Computed values

According to mBEEF, BaSr₂Cu (R3m, no. 160) has an electronic DOS in a window of about ±0.4 eV centered on the Fermi energy of 1.012 states/eV per atom.
According to rev-vdW-DF2, WMo₂Se₃Te₃ (Cm, no. 8) (remark: doubtful) has a me* of 0.53 m₀.
According to r2SCAN+rVV10, a V_P⁰ center (next to 2 B) in GaB₃N₂P₂ (Cm, no. 8) (32-atom cell) has a largest host-atom relaxation distance of 0.368 Å.
According to r2SCANh, Mg₂Zn₄Se₂S₃Te (Cm, no. 8) has a theoretical VBM–CBM gap of 2.16 eV.
According to vdW-DF, BaAgO₂ (Cmmm, no. 65) has a theoretical VBM–CBM gap of 0.00 eV.
According to HSE06 hybrid DFT, the V₄CrMn (110) surface (P4/mmm, no. 123) (4.1 Å film) has an electronic DOS in a window of about ±0.2 eV centered on the Fermi energy of 0.968 states/eV per atom.
At the DFT (PBEsol) level, a La_Ba center (11-fold site) in Ba₂SrIn (P1, no. 1) (1 in 16) shows an electronic DOS in a window of about ±0.4 eV centered on the Fermi energy of 1.349 states/eV per atom.
At the r2SCAN meta-GGA level, AgPt₃Au₄Al₈ (P1, no. 1) shows an electronic DOS in a window of about ±0.4 eV centered on the Fermi energy of 0.191 states/eV per atom.
According to vdW-DF2, a Li_Pd center in Co₂PdNi₂ (R3m, no. 160) (14.3% Li) has an electronic DOS in a window of about ±0.4 eV centered on the Fermi energy of 1.231 states/eV per atom, a spin polarization P close to the Fermi level of -61.37 %, a total spin moment ms of the cell of 32.7 Bohr magnetons and a largest single-site spin moment (m_max) of 1.672 Bohr magnetons.
At the r2SCAN meta-GGA level, Cs₂WBr₆ (Fm3̄m, no. 225) shows an E_form of -1.35 eV per atom. Experiment gives it a formation enthalpy of -1132 kJ/mol (single crystal, 298 K).
At the N12 level, a Mo_Zr center in Sc₂ZrS₃ (P6₃/mmc, no. 194) (1 in 6) shows an electronic DOS in a window of about ±0.4 eV centered on the Fermi energy of 0.517 states/eV per atom.
According to MS-B86bl, the In₄PAs₂Sb (100) surface (I4̄2m, no. 121) (12.3 Å film) (remark: doubtful) has a vacuum work function of 4.44 eV.
At the r2SCAN+SOC level, an Al_Ga center in TiIr₂Ga (P4/mmm, no. 123) (1 in 8) shows an electronic DOS in a window of about ±0.4 eV centered on the Fermi energy of 0.469 states/eV per atom.
According to PET-OMat-S (machine-learned potential), RuNiGeSi (P2₁, no. 4) has an E_form of -0.39 eV per atom.
At the MACE-MPA-0 (machine-learned potential) level, the La₅Ag₃ (110) surface (P4/mmm, no. 123) (5.3 Å film) shows a γ_surf of 0.66 J m-2.
According to PET-OMat-S (machine-learned potential), K substituting for Cs in CsRbAs3 (Fmmm) (1 in 6) has a substitutional energy of 0.24 eV.
At the HSE06 hybrid DFT level, the BaMgAg (001) surface (Pnma, no. 62) (9.0 Å film) shows a vacuum work function of 2.18 eV.
According to PET-OMAD-S+D3(BJ) (machine-learned potential), Ag₄Cd₂SiGeS₈ (Pm, no. 6) has a V/N of 21.1 Å3/atom.
At the r2SCAN meta-GGA level, an isolated sheet of CuNb₂Se₆ shows a lattice parameter a of 3.412 Å, a unit-cell parameter b of 18.73 Å and a separation of the outermost nuclei along the surface normal of 3.858 Å.
At the DFT-LDA level, TiNb₄C₄ (I4/m, no. 87) shows an electronic DOS in a window of about ±0.2 eV centered on the Fermi energy of 0.489 states/eV per atom.
At the HSE06+D3(BJ) level, a Br_S center in BSF (Amm2, no. 38) (1 in 8) shows a theoretical energy gap between occupied and unoccupied states of 0.000 eV.
At the r2SCAN meta-GGA level, Ni substituting for Zn in La2FeZnC (P4/mmm) (1 in 6) (remark: doubtful) shows a total spin moment ms of the cell of 5.463 Bohr magnetons.
According to r2SCAN+rVV10, a V_Ga⁰ center (next to 6 Cu) in Hf₂NiCu₃Ga₂ (P3m1, no. 156) (32-atom cell) has an electronic DOS in a window of about ±0.4 eV centered on the Fermi energy of 0.451 states/eV per atom.
According to HSE06 hybrid DFT, the SrPt₂Si (112̄0) surface (P6₂22, no. 180) (7.2 Å film) (remark: doubtful: it includes the strain energy of another functional's geometry) has a γ_surf of 1.40 J m-2.
According to r2SCAN meta-GGA, CaFeO₂Br (C2/m, no. 12) has a ρ of 3.980 g cm⁻³, an average distance from each atom to its closest neighbor of 2.212 Å, a lattice parameter a of 10.21 Å, a unit-cell parameter b of 3.856 Å, a c-axis length of 9.057 Å and a lattice parameter β (conventional cell) of 103.3 degrees.
At the HSE06 hybrid DFT level, Fe2Pd6Cu (Fmmm) (remark: doubtful: it includes the strain energy of another functional's geometry) shows an E_form of -0.32 eV per atom.
According to DFT (PBEsol), Cd₄Zn₃S₆Se (R3m, no. 160) has a theoretical largest energy gap near the Fermi level of 0.670 eV and a theoretical energy gap between occupied and unoccupied states of 0.670 eV.
According to r2SCAN+D4, an isolated sheet of Sb₂Se₂S (remark: doubtful) has an ionization potential (IP) of 5.46 eV.
According to DFT (PBEsol), a V_Ge⁰ center in HgGeTe (P3m1, no. 156) (27-atom cell, from the pure elements) has an E_f of 0.41 eV.
According to DFT (PBEsol), a V_Y⁰ center in La₃YIn₄ (P4/mmm, no. 123) (32-atom cell) has an electronic DOS in a window of about ±0.4 eV centered on the Fermi energy of 0.849 states/eV per atom.
According to HSE06 hybrid DFT, a thin (010)-oriented layer of Co₅Pt₆Cu (about 11 Å thick ({110} on the underlying tetragonal axes), with Ni for the outermost Co) (remark: doubtful: the cells may be in different spin or electronic states, so their differences needn't come from the stated change) has a vacuum work function of 4.88 eV.
At the rev-vdW-DF2 level, Rh₃Ga₂S₂ (R3̄m, no. 166) shows an electronic DOS in a window of about ±0.4 eV centered on the Fermi energy of 0.439 states/eV per atom.